[r2SCAN+rVV10] monoclinic K2Zn3Cl8 [C2/m, no. 12]: volume = 27 Å^3/atom
[DFT (r2SCAN)] monoclinic Zr5TiRh6 [C2/m, no. 12]: heat of formation = -0.9 eV atom⁻¹
[r2SCAN+rVV10] monoclinic Rb8Pt3O8 [C2/m, no. 12]: minimum Pt–O interatomic distance = 1.84 Å, minimum Rb–O interatomic distance = 2.74 Å
[DFT (r2SCAN)] PtAuIn4 [P4/mmm]: CIELAB lightness L* = 78, a* = 10, b* = -11, C* = 15
[DFT (r2SCAN)] monoclinic BaZn2 [C2/c, no. 15]: reflectivity at 450 nm = 62 %, reflectivity at 550 nm = 56 %, reflectivity at 633 nm = 53 %, reflectivity at 650 nm = 53 %
[hybrid DFT (HSE06)] monoclinic BaZn(SeO3)2 [P2_1/c, no. 14]: calculated minimum direct band gap = 5.76 eV, calculated SOC-corrected band gap = 5.72 eV; vs expt.: BaZn(SeO3)2 (monoclinic): optical gap = 3.8 eV
[r2SCAN with spin–orbit coupling] tetragonal Y2Zr2O5S2 [I4/mmm, no. 139]: SOC-induced valence-band spin splitting = 0.00 meV, spin-splitting parameter α of the valence band = 0.00 eV Å, energy separation of the spin-split conduction bands = 0.00 meV, k-linear conduction-band spin-splitting coefficient = 0.00 eV Å
[DFT (r2SCAN)] Mg3CdO4 [Pmmm]: hole effective mass along [010] = 0.70 m_e, effective hole mass along the crystallographic c axis = 1.3 m_e, hole effective mass along the a axis = 7.3 m_e